Simulation summary

3C-SiC [F-43m], H_i–C_Si center, 3C polytype, charge +1, C3v symmetry, local vibrational mode: the 4th highest of 4, mostly of atoms other than the defect's H and C, in a phonon gap | r²SCAN (remark: its lab check passed, but had no case like this) | ¹²C→¹³C isotope shift of the harmonic frequency for the defect's C atom -1.1 cm-1
alpha-GaN, F_i–B_Ga center, charge -1, C3v symmetry, local vibrational mode: the 4th highest of 7, mostly of atoms other than the defect's F and B | r²SCAN (remark: may lie within the host's longitudinal optical band) | isotopic shift in harmonic frequency on replacing ¹⁴N with ¹⁵N at a site 2.16 Å from the defect's F -8.5 cm-1
cubic ZnS, H_i–Ag_Zn center, charge 0, C3v symmetry, local vibrational mode: the 2nd highest of 4, a bend or wag of H across its bond to S, 2-fold degenerate | r²SCAN | H→D isotope shift of the defect's harmonic vibrational frequency -132.2 cm-1 | harmonic H/D frequency ratio with the defect's H replaced by D 1.342
tungstenite (WS2) [P63/mmc], Vac_S–N_S center, 2H polytype, at the measured lattice, charge +1, C3v symmetry, local vibrational mode: the 2nd highest of 2 | r²SCAN | Δω_harm (¹⁴N → ¹⁵N at the defect N) -12.2 cm-1
A-La2O3, Si_La–Al_La center, charge -1, C1 symmetry, local vibrational mode: the highest of 7, mainly a stretch of O-Al | r²SCAN (remark: its lab check passed, but had no case like this; the structure may be metastable in r2SCAN) | harmonic vibrational frequency shift on substituting ³⁰Si for the defect's ²⁸Si -0.9 cm-1 | ¹⁶O → ¹⁸O isotope shift of the harmonic frequency for an O atom 1.77 Å from the defect Al atom -11.8 cm-1
CuAu-type GaInAs2, Zn_Ga–Si_Ga center, In and Ga in alternate (001) planes (the real alloy is mostly random), charge 0, Cs symmetry, local vibrational mode: the highest of 3 | r²SCAN | harmonic vibrational frequency shift on substituting ³⁰Si for the defect's ²⁸Si -10.3 cm-1
cubic GaP, Vac_P–N_P center, charge -1, C1 symmetry, local vibrational mode: the 3rd highest of 3 | r²SCAN | Δω_harm (¹⁴N → ¹⁵N at the defect N) -12.4 cm-1
ferroelectric orthorhombic HfO2, Si_Hf–Mg_Hf center, charge -2, C1 symmetry, local vibrational mode: the highest of 2, mainly a stretch of O-Si | r²SCAN (remark: its lab check passed, but had no case like this; the structure may be metastable in r2SCAN) | harmonic vibrational frequency shift on substituting ³⁰Si for the defect's ²⁸Si -4.7 cm-1 | ¹⁶O → ¹⁸O isotope shift of the harmonic frequency for an O atom 1.68 Å from the defect Si atom -31.3 cm-1
c-In2O3, Ti_In–Si_In center, charge +2, C1 symmetry, local vibrational mode: the highest of 5 found about its light atoms, mainly a stretch of O-Si | r²SCAN (remark: its lab check passed, but had no case like this) | harmonic vibrational frequency shift on substituting ³⁰Si for the defect's ²⁸Si -7.1 cm-1 | ¹⁶O → ¹⁸O isotope shift of the harmonic frequency for an O atom 1.68 Å from the defect Si atom -25.1 cm-1
α-SnO [P4/nmm], interstitial H, charge +1, C1 but nearly Cs symmetry, local vibrational mode: the 2nd highest of 3, a bend or wag of H across its bond to O | r²SCAN (remark: the structure may be metastable in r2SCAN) | H→D isotope shift of the defect's harmonic vibrational frequency -295.8 cm-1 | harmonic H/D frequency ratio with the defect's H replaced by D 1.400
2H-MoS2 [P63/mmc], N_S–F_S center, 2H polytype, at the measured lattice, charge -1, Cs symmetry, local vibrational mode: the 3rd highest of 5 | r²SCAN | Δω_harm (¹⁴N → ¹⁵N at the defect N) -15.4 cm-1
β-Ga2O3 [C2/m], H_i–Zr_Ga center, charge 0, at a 6-fold site of Ga, Cs symmetry, local vibrational mode: the highest of 3 | r²SCAN | H→D isotope shift of the defect's harmonic vibrational frequency -413.5 cm-1 | harmonic H/D frequency ratio with the defect's H replaced by D 1.376
zinc-blende GaAs [F-43m], H_i–As_Ga center, charge +1, C3v symmetry, local vibrational mode: the 2nd highest of 2, a bend or wag of H across its bond to As, 2-fold degenerate | r²SCAN | H→D isotope shift of the defect's harmonic vibrational frequency -211.9 cm-1 | harmonic H/D frequency ratio with the defect's H replaced by D 1.408
m-ZrO2, H_i–Cl_O center, charge -1, at a 3-fold site of O, C1 symmetry, local vibrational mode: the 3rd highest of 3 | r²SCAN | ¹⁶O → ¹⁸O isotope shift of the harmonic frequency for an O atom 2.31 Å from the defect H atom -2.1 cm-1
α-Al2O3 [R-3c], Ga_Al–C_Al center, charge +3, C1 symmetry, local vibrational mode: the 2nd highest of 3 | r²SCAN (remark: its lab check passed, but had no case like this) | ¹²C→¹³C isotope shift of the harmonic frequency for the defect's C atom -40.2 cm-1
diamond-cubic Ge [Fd-3m], Ga_Ge–C_Ge center, at the measured lattice, charge -1, C3v symmetry, local vibrational mode: the highest of 2, 2-fold degenerate | r²SCAN | ¹²C→¹³C isotope shift of the harmonic frequency for the defect's C atom -19.2 cm-1